With HSE, we obtain for MgCdSe2 (space group Cm) a calculated energy band gap of 2.45 eV. Calculations on BaAl2Ga2O7 (space group P63/m) (at 6 GPa) with optB88-vdW yield a calculated smallest valence-to-conduction band gap at the same k-point of 4.344 eV. Calculations on KNbO3 (space group P4mm) (-2% biaxial strain in the (110) plane) with PET-OMAD-S+D3(BJ) (machine-learned potential) (remark: doubtful) yield an energy relative to the unstrained structure of 8.655 meV/atom and an average of the two in-plane principal stresses (tension taken as positive) of -5.609 GPa. With HSE12s, we obtain for LiBi2NbO6 (space group R3) (R3 order with 67% unlike pairs) (remark: doubtful: a label or description may not fit the structure that was computed) a calculated energy band gap of 3.65 eV. Calculations on MgZr2Pt9 (space group P4/mmm) with SevenNet-l3i5 (machine-learned potential) yield an E_f of -0.90 eV atom⁻¹. With PET-OMat-S (machine-learned potential), we obtain for Ti2ZnN MAX phase a cell volume per atom of 13.3 Å³ per atom. With GGA-PBEsol, we obtain for Cs2MnF4 (space group I4/mmm) an arithmetic mean of the Voigt and Reuss shear moduli of 13.69 GPa, a VRH-averaged elastic modulus E of 36.58 GPa, a c11 of 65.92 GPa, a c12 of 25.43 GPa, a c13 of 23.68 GPa and a c33 of 57.54 GPa. Calculations on Sc3Cu2Li (space group P4/mmm) with GGA-PBEsol yield a density of states within about 0.2 eV of the Fermi energy of 0.852 states/eV per atom, an arithmetic mean of the Voigt and Reuss shear moduli of 30.20 GPa, a VRH-averaged elastic modulus E of 76.55 GPa, a c11 of 104.3 GPa, a c12 of 54.05 GPa and a c13 of 40.21 GPa.